Computed values

[DD-r2SCAN] wurtzite GaN in P63mc, O on N's site next to a vacancy of Ga, net spin 1 μB at charge -1 and 0 μB at charge -2 (remark: such values missed their lab check): photon energy of vertical emission on electron capture at charge -1, if radiative = 0.87 eV, vertical optical transition energy for electron ionization at q = -2 = 2.17 eV, vertical emission energy for recombination of a valence band hole with the defect in charge state -2 = 1.52 eV, vertical optical ionization energy, hole to the valence band, initial charge state -1 = 2.82 eV
[DD-r2SCAN] 4H-SiC, nitrogen–vacancy complex (N_{C}–V_{C}), hexagonal and quasi-cubic C sites, net spin 0 μB at charge +1 and 1 μB at charge 0, metastable configuration at charge 0 (remark: a lower electronic state was found; such values missed their lab check): photon energy of vertical emission on electron capture at charge +1, if radiative = 0.60 eV, vertical optical transition energy for electron ionization at q = 0 = 1.94 eV, vertical emission energy for recombination of a valence band hole with the defect in charge state 0 = 1.56 eV, vertical optical ionization energy, hole to the valence band, initial charge state +1 = 2.90 eV
[HISS] monoclinic HfO₂ in P2₁/c, barium–vacancy complex (Ba_{Hf}–V_{O}), at the O site with 3 Hf neighbors (average distance 2.08 Å), spin moment 1 μB in the -1 charge state and 0 μB in the -2 charge state (remark: the host also self-traps holes; such values missed their lab check): vertical emission energy for recombination of a valence band hole with the defect in charge state -2 = 4.82 eV
[r²SCAN] wurtzite AlN in P6₃mc, calcium–hydrogen complex (Ca_{Al}–Hᵢ), net magnetization 1 μB (q = +1), 0 μB (q = 0) (remark: such energies were too low in their lab check): photon energy of vertical emission on electron capture at charge +1, if radiative = 4.15 eV, vertical optical ionization energy, hole to the valence band, initial charge state +1 = 0.75 eV
[HSE06] HfZrO₄ in Pc, vacancy–hydrogen complex (V_{O}–Hᵢ), 2Hf+1Zr-coordinated O site (mean 2.11 Å), net spin polarization 0 μB in the +3 charge state and 1 μB in the +2 charge state (remark: one charge is never the lowest (negative U); the pair isn't bound at some charges; the host also self-traps holes; such energies were too low in their lab check): vertical emission energy for recombination of a valence band hole with the defect in charge state +2 = 2.54 eV, vertical optical ionization energy, hole to the valence band, initial charge state +3 = 4.90 eV
[HSE06] hexagonal La₂O₃ in P-3m1, silicon incorporated on the lanthanum sublattice, N↑ − N↓ equivalent to 1 μB at q = 0 and 0 μB at q = -1, higher-lying local minimum at q = 0 (remark: one charge is never the lowest (negative U); such energies were too low in their lab check): photon energy of vertical emission on electron capture at charge 0, if radiative = 0.32 eV, vertical optical transition energy for electron ionization at q = -1 = 3.02 eV
[HSE06] monoclinic ZrO2 in P21/c, Au on Zr's site, net spin 1 μB at charge -2 and 0 μB at charge -3, in a metastable form at charge -3 (remark: the host also self-traps holes; such energies were too low in their lab check): vertical emission energy for recombination of a valence band hole with the defect in charge state -3 = 2.17 eV, vertical optical ionization energy, hole to the valence band, initial charge state -2 = 4.96 eV
[HSE06] zinc-blende GaP, gallium-on-phosphorus antisite defect, net magnetization 2 μB (q = 0), 1 μB (q = -1) (remark: the spin is unsure; such energies were too low in their lab check): photon energy of vertical emission on electron capture at charge 0, if radiative = 1.11 eV, vertical optical transition energy for electron ionization at q = -1 = 1.66 eV, vertical emission energy for recombination of a valence band hole with the defect in charge state -1 = 0.60 eV, vertical optical ionization energy, hole to the valence band, initial charge state 0 = 1.15 eV
[HSE06] cubic In₂O₃, nitrogen–hydrogen complex (N_{O}–Hᵢ), N↑ − N↓ equivalent to 1 μB at q = +1 and 0 μB at q = 0, higher-lying local minimum at q = +1 (remark: one charge is never the lowest (negative U); the host also self-traps holes; such energies were too low in their lab check): vertical emission energy for recombination of a valence band hole with the defect in charge state 0 = 0.07 eV, vertical optical ionization energy, hole to the valence band, initial charge state +1 = 1.77 eV